DFT results

r²SCAN run on Li2PrNpO2Se2 (space group P4mm, #99) finished: energy offset ΔE to the next same-spin valence band = 0.00 eV
r²SCAN run on Rb3NpF6 (space group P2_1/c, #14) finished: energy offset ΔE to the next same-spin valence band = 0.00 eV
r²SCAN run on LaGd3S6 (space group P2_1/m, #11) finished: energy offset ΔE to the next same-spin valence band = 0.36 eV
r²SCAN run on Y3AlTiS7 (space group P6_3, #173) finished: energy offset ΔE to the next same-spin valence band = 0.00 eV
r²SCAN run on CsRhTeO6 (space group P312, #149) finished: energy offset ΔE to the next same-spin valence band = 0.31 eV
r2SCAN+U+rVV10 run on Ba2CoCl6 (space group P2_1/c, #14) finished: energy offset ΔE to the next same-spin valence band = 0.08 eV
r2SCAN+U run on CaAc2VO6 (space group P2_1/c, #14) finished: energy offset ΔE to the next same-spin valence band = 0.00 eV
r2SCAN+U run on Na3Ga3VO8 (space group C2/m, #12) finished: energy offset ΔE to the next same-spin valence band = 1.25 eV
r2SCAN+U run on CoZrF6 (space group R-3m, #166) finished: energy offset ΔE to the next same-spin valence band = 0.00 eV
r2SCAN+U run on BaAcFeO4 (space group I4mm, #107) finished: energy offset ΔE to the next same-spin valence band = 0.00 eV
r²SCAN run on Na4AgPd3O8 (space group C2/m, #12) finished: energy offset ΔE to the next same-spin valence band = 0.15 eV
r2SCAN+rVV10 run on RbTlAgBr6 (space group C2) finished: energy offset ΔE to the next same-spin valence band = 0.35 eV
r2SCAN+rVV10 run on Os2NBr8 (space group C2/m, #12) finished: energy offset ΔE to the next same-spin valence band = 0.02 eV
r2SCAN+U run on Na4ZnFeO6 (space group C2, #5) finished: energy offset ΔE to the next same-spin valence band = 0.10 eV
r2SCAN+U+rVV10 run on Zn2MnCl6 (space group C2/c) finished: energy offset ΔE to the next same-spin valence band = 0.00 eV
r²SCAN run on Ca2PuO6 (space group Pnnm) finished: energy offset ΔE to the next same-spin valence band = 0.13 eV